When Zn<sub>2</sub>SnMgO<sub>4</sub> in P2/m is calculated with r²SCAN, the ΔE<sub>f</sub> is -1.57 eV/atom.

We ran GAM on SnMnSr in P4/nmm (pressurized to 1 GPa) and found that its magnetic moment is 0.00 Bohr magnetons per atom.

When Ni<sub>2</sub>SiSe<sub>4</sub> in Fd-3m is calculated with LDA, the electronic DOS in a window of about ±0.4 eV centered on the Fermi energy is 0.578 states/eV per atom.

When FeNb<sub>8</sub> in I4/mmm is calculated with PET-OMat-S (machine-learned potential), the c<sub>44</sub> is 15.99 GPa, the Poisson's ratio ν<sub>H</sub> in the Hill approximation is 0.423, the aggregate compressional wave velocity V<sub>P</sub> is 5.075 km s⁻¹, the S-wave velocity of the polycrystalline material is 1.849 km s⁻¹ and the Θ<sub>D</sub> (elastic) is 240.9 K.

We ran r²SCAN on TiZrGe<sub>2</sub>O<sub>8</sub> in I-4 (remark: doubtful) and found that its conduction-band effective mass is 7.80 m_0.

We ran r²SCAN on SnCuAg<sub>2</sub> in Fm-3m (remark: without LO-TO splitting) and found that its highest Γ-point phonon frequency is 141 1/cm.

When CaPd5 in F-43m (on the lattice of SrPd5) is calculated with PBEsol, the average nearest-neighbor distance ⟨d<sub>NN</sub>⟩ is 2.791 Å and the average of the 16 shortest interatomic distances from the Ca site is 3.138 Å.

When CoV<sub>5</sub> in Cmmm (+1.5% (001) biaxial strain) is calculated with PBEsol, the volume is 12.5 Å3/atom.

We ran PBEsol on Mn2AlB2 MAB phase in Cmmm (+2% uniaxial strain along [001], other dimensions held) and found that its average nearest-neighbor distance ⟨d<sub>NN</sub>⟩ is 1.997 Å, its minimum first-shell distance around Mn is 2.126 Å and its longest Mn–neighbour distance in the first coordination sphere is 2.165 Å.

We ran v2-sregTM on Cu<sub>2</sub>SrO<sub>3</sub> in Pmmn (+1.6% (010) biaxial strain) and found that its electronic DOS in a window of about ±0.4 eV centered on the Fermi energy is 0.300 states/eV per atom.

When CuGa4MnSe8 in R3m is calculated with SOGGA11, the calculated bandgap is 0.00 eV.

When SnNi2Hf (Fm-3m) is measured, the Debye temperature is 280 K (Heusler). We ran N12 on full-Heusler SnNi<sub>2</sub>Hf in Fm-3m and found that its c<sub>44</sub> is 76.08 GPa, its Poisson's ratio ν<sub>H</sub> in the Hill approximation is 0.344, its aggregate compressional wave velocity V<sub>P</sub> is 4.587 km s⁻¹, its S-wave velocity of the polycrystalline material is 2.238 km s⁻¹ and its Θ<sub>D</sub> (elastic) is 304.5 K.

When Mn<sub>2</sub>VSi in P4/mmm (+3% (001) biaxial strain) is calculated with PBEsol+SOC, the calculated bandgap is 0.00 eV.

We ran mBEEF on Pd<sub>2</sub>La<sub>3</sub>O<sub>7</sub> in I4/mmm and found that its electronic DOS in a window of about ±0.4 eV centered on the Fermi energy is 0.174 states/eV per atom.

When AlAsS<sub>2</sub> in P2/c (pressurized to 3 GPa) is calculated with r²SCAN, the calculated bandgap is 0.00 eV.

We ran HSE06 on Rh6PdCu in C2/m (C2/m order with 83% unlike pairs) (remark: doubtful: it includes the strain energy of another functional's geometry) and found that its ΔE<sub>f</sub> is 0.06 eV/atom.